harmonic transition-state theory on optB88-vdW//rev-vdW-DF2 run on the reaction Si3H8* + Br* → SiH3SiH2SiH2* + HBr* on Si/Ti-terminated C54-TiSi2(131) (axes a < b < c) (remark: the same calculation in rev-vdW-DF2 missed its lab check on barriers; a bond is so stretched that an adsorbate may be little more than its pieces; the saddle has no imaginary mode on a rigid slab; close to its periodic image, so may depend on the cell's size) finished: log10 of the backward rate constant in s⁻¹ (300 °C, per site at unit coverages) = 2.3